Task: estimate the r²SCAN result for Ca3Sn2Si4O14 [C2/c, no. 15].
Answer: tin 5s occupation number per atom 1.1, normalized first moment of the occupied Sn 5s projected density of states about the VBM -4.88 eV, tin 5p occupation number per atom 1.0, normalized first moment of the occupied Sn 5p projected density of states about the VBM -4.45 eV, silicon 3p occupation number per atom 0.9 and normalized first moment of the occupied Si 3p projected density of states about the VBM -5.95 eV

Task: estimate the r²SCAN result for the barium niobium vanadium oxide BaNb2V2O11 [R-3m, no. 166].
Answer: oxygen 2p occupation number per atom 4.8 and normalized first moment of the occupied O 2p projected density of states about the VBM -2.17 eV

Q: What does r²SCAN give for V5S8 [C2/m]?
A: The vanadium 3d occupation number per atom is 3.7, the normalized first moment of the occupied V 3d projected density of states about the VBM is -2.47 eV, the sulfur 3p occupation number per atom is 4.6 and the normalized first moment of the occupied S 3p projected density of states about the VBM is -3.66 eV.

Q: What does r²SCAN give for Y4Sc3Rh2 intermetallic [C2/m, no. 12]?
A: The yttrium 4d occupation number per atom is 2.1, the centroid of the occupied Y 4d PDOS (EF = 0) is -1.40 eV, the scandium 3d occupation number per atom is 1.7, the centroid of the occupied Sc 3d PDOS (EF = 0) is -1.54 eV, the rhodium 4d occupation number per atom is 8.5 and the centroid of the occupied Rh 4d PDOS (EF = 0) is -2.91 eV.

Task: estimate the r²SCAN result for CoPt2Sn4 intermetallic [R-3m, no. 166].
Answer: tin 5p occupation number per atom 2.6 and centroid of the occupied Sn 5p PDOS (EF = 0) -3.77 eV

Q: What does r²SCAN give for CsVOF4 [Pnma, no. 62]?
A: The cesium 5p occupation number per atom is 6.0, the normalized first moment of the occupied Cs 5p projected density of states about the VBM is -4.07 eV, the vanadium 3d occupation number per atom is 2.7, the normalized first moment of the occupied V 3d projected density of states about the VBM is -2.66 eV, the oxygen 2p occupation number per atom is 4.5 and the normalized first moment of the occupied O 2p projected density of states about the VBM is -0.99 eV.

Task: estimate the r²SCAN result for Zr5CoPt2 intermetallic [Pbam, no. 55].
Answer: zirconium 4d occupation number per atom 3.1, centroid of the occupied Zr 4d PDOS (EF = 0) -2.09 eV, cobalt 3d occupation number per atom 7.9, centroid of the occupied Co 3d PDOS (EF = 0) -2.47 eV, platinum 5d occupation number per atom 8.8 and centroid of the occupied Pt 5d PDOS (EF = 0) -4.09 eV

Q: What does r2SCAN+rVV10 give for C3HI2NS [P21/c, no. 14]?
A: The carbon 2p occupation number per atom is 2.5, the normalized first moment of the occupied C 2p projected density of states about the VBM is -4.88 eV, the hydrogen 1s occupation number per atom is 0.6, the normalized first moment of the occupied H 1s projected density of states about the VBM is -6.31 eV, the nitrogen 2p occupation number per atom is 3.4 and the normalized first moment of the occupied N 2p projected density of states about the VBM is -4.11 eV.